Q: What does r2SCAN+SOC give for VAl (space group P21/m)?
A: The magnetocrystalline anisotropy coefficient is 0.027 MJ/m³ and the anisotropy energy E_ani is 0.0049 meV per magnetic atom.

Q: What does r2SCAN+SOC give for Y2MgMnO6 (space group C2/m)?
A: The magnetocrystalline anisotropy coefficient is 0.019 MJ/m³ and the anisotropy energy E_ani is 0.013 meV per magnetic atom.

Task: estimate the r2SCAN+SOC result for FeAgZn (space group P4/nmm).
Answer: magnetocrystalline anisotropy coefficient 0.87 MJ/m³ and anisotropy energy E_ani 0.23 meV per magnetic atom

Task: estimate the r2SCAN+SOC result for Nb6 Ti1 V1 (space group No. 65).
Answer: magnetocrystalline anisotropy coefficient 0.014 MJ/m³ and anisotropy energy E_ani 0.012 meV per magnetic atom

Q: What does r2SCAN+SOC give for Co1 Ir1 Y1 (space group No. 74)?
A: The magnetocrystalline anisotropy coefficient is 1.08 MJ/m³, the anisotropy energy E_ani is 0.34 meV per magnetic atom, the anisotropy field is 6.7 T, the κ (magnetic hardness) is 2.89 and the theoretical maximum energy product is 32 kJ/m³.

Q: What does r2SCAN+SOC give for LaNi4Pd (space group Cmmm)?
A: The magnetocrystalline anisotropy coefficient is 0.026 MJ/m³ and the anisotropy energy E_ani is 0.0037 meV per magnetic atom.

Q: What does r2SCAN+SOC give for MnCo3Ga2 (space group Cmmm)?
A: The magnetocrystalline anisotropy coefficient is 0.084 MJ/m³ and the anisotropy energy E_ani is 0.0093 meV per magnetic atom.

Q: What does r2SCAN+SOC give for Cr1 Mn1 Ti1 V1 (space group No. 99)?
A: The magnetocrystalline anisotropy coefficient is -0.15 MJ/m³.

Task: estimate the r2SCAN+SOC result for Ba1 Ni9 Sc2 (space group No. 166).
Answer: magnetocrystalline anisotropy coefficient 0.043 MJ/m³ and anisotropy energy E_ani 0.0050 meV per magnetic atom

Q: What does r2SCAN+SOC give for Ni1 Pd8 Pt2 (space group No. 12)?
A: The magnetocrystalline anisotropy coefficient is 2.25 MJ/m³, the anisotropy energy E_ani is 2.3 meV per magnetic atom, the anisotropy field is 18 T, the κ (magnetic hardness) is 5.32 and the theoretical maximum energy product is 20 kJ/m³.

Task: estimate the r2SCAN+SOC result for Cs1 Mo1 O8 S2 (space group No. 147).
Answer: magnetocrystalline anisotropy coefficient -0.046 MJ/m³ and anisotropy energy E_ani -0.054 meV per magnetic atom

Q: What does r2SCAN+SOC give for Al4 Co3 (space group No. 166)?
A: The magnetocrystalline anisotropy coefficient is -0.98 MJ/m³ and the anisotropy energy E_ani is -0.18 meV per magnetic atom.

Task: estimate the r2SCAN+SOC result for Fe3 Ru2 V4 (space group No. 164).
Answer: magnetocrystalline anisotropy coefficient -0.18 MJ/m³ and anisotropy energy E_ani -0.026 meV per magnetic atom

Task: estimate the r2SCAN+SOC result for Fe1 Rh1 V6 (space group No. 65).
Answer: magnetocrystalline anisotropy coefficient 0.059 MJ/m³ and anisotropy energy E_ani 0.0054 meV per magnetic atom

Task: estimate the r2SCAN+SOC result for Ru1 Sc1 V1 (space group No. 63).
Answer: magnetocrystalline anisotropy coefficient 0.076 MJ/m³ and anisotropy energy E_ani 0.022 meV per magnetic atom

Q: What does r2SCAN+SOC give for Al1 Cu1 Ni4 (space group No. 2)?
A: The magnetocrystalline anisotropy coefficient is 0.12 MJ/m³, the anisotropy energy E_ani is 0.016 meV per magnetic atom, the anisotropy field is 1.4 T, the κ (magnetic hardness) is 1.85 and the theoretical maximum energy product is 9 kJ/m³.

Q: What does r2SCAN+SOC give for Co3 Pd1 Sc4 (space group No. 123)?
A: The magnetocrystalline anisotropy coefficient is -0.080 MJ/m³ and the anisotropy energy E_ani is -0.022 meV per magnetic atom.

Q: What does r2SCAN+SOC give for Cr1 Mn2 V8 (space group No. 12)?
A: The magnetocrystalline anisotropy coefficient is 0.084 MJ/m³ and the anisotropy energy E_ani is 0.0093 meV per magnetic atom.

Task: estimate the r2SCAN+SOC result for Cu2 Ni5 Pt2 (space group No. 12).
Answer: magnetocrystalline anisotropy coefficient 0.66 MJ/m³, anisotropy energy E_ani 0.089 meV per magnetic atom, anisotropy field 3.5 T, κ (magnetic hardness) 1.94 and theoretical maximum energy product 44 kJ/m³

Q: What does r2SCAN+SOC give for Fe5 Mn1 (space group No. 8)?
A: The magnetocrystalline anisotropy coefficient is 0.095 MJ/m³, the anisotropy energy E_ani is 0.0074 meV per magnetic atom, the anisotropy field is 0.088 T, the κ (magnetic hardness) is 0.13 and the theoretical maximum energy product is 183 kJ/m³.

Task: estimate the r2SCAN+SOC result for C1 Co2 Fe1 Mg1 (space group No. 12).
Answer: magnetocrystalline anisotropy coefficient 0.36 MJ/m³ and anisotropy energy E_ani 0.042 meV per magnetic atom

Q: What does r2SCAN+SOC give for Pd1 Pt9 Ru2 (space group No. 123)?
A: The magnetocrystalline anisotropy coefficient is 3.03 MJ/m³ and the anisotropy energy E_ani is 1.7 meV per magnetic atom.

Task: estimate the r2SCAN+SOC result for Fe5 V1 Zr4 (space group No. 123).
Answer: magnetocrystalline anisotropy coefficient -0.31 MJ/m³ and anisotropy energy E_ani -0.051 meV per magnetic atom

Q: What does r2SCAN+SOC give for FeNi2Al4 (space group R-3m)?
A: The magnetocrystalline anisotropy coefficient is 0.021 MJ/m³ and the anisotropy energy E_ani is 0.012 meV per magnetic atom.

Q: What does r2SCAN+SOC give for Fe1 Pd1 Sc2 (space group No. 123)?
A: The magnetocrystalline anisotropy coefficient is -0.90 MJ/m³ and the anisotropy energy E_ani is -0.38 meV per magnetic atom.

Q: What does r2SCAN+SOC give for MnFeIr4Ga2 (space group P4/mmm)?
A: The magnetocrystalline anisotropy coefficient is 0.45 MJ/m³, the anisotropy energy E_ani is 0.15 meV per magnetic atom and the anisotropy field is 1.2 T.

Q: What does r2SCAN+SOC give for Al1 Pd2 V1 (space group No. 123)?
A: The magnetocrystalline anisotropy coefficient is 0.14 MJ/m³ and the anisotropy energy E_ani is 0.052 meV per magnetic atom.

Q: What does r2SCAN+SOC give for Co1 Ga1 Nb1 Ni1 (space group No. 216)?
A: The magnetocrystalline anisotropy coefficient is -0.29 MJ/m³ and the anisotropy energy E_ani is -0.097 meV per magnetic atom.

Q: What does r2SCAN+SOC give for Mn1 Si4 V1 (space group No. 12)?
A: The magnetocrystalline anisotropy coefficient is 0.035 MJ/m³ and the anisotropy energy E_ani is 0.016 meV per magnetic atom.

Q: What does r2SCAN+SOC give for Co1 Ir6 Ti1 (space group No. 123)?
A: The magnetocrystalline anisotropy coefficient is 0.12 MJ/m³ and the anisotropy energy E_ani is 0.085 meV per magnetic atom.

Task: estimate the r2SCAN+SOC result for Fe1 Ga2 Zr8 (space group No. 12).
Answer: magnetocrystalline anisotropy coefficient 0.0068 MJ/m³ and anisotropy energy E_ani 0.0097 meV per magnetic atom

Q: What does r2SCAN+SOC give for Ir1 Ni8 (space group No. 139)?
A: The magnetocrystalline anisotropy coefficient is -2.51 MJ/m³ and the anisotropy energy E_ani is -0.17 meV per magnetic atom.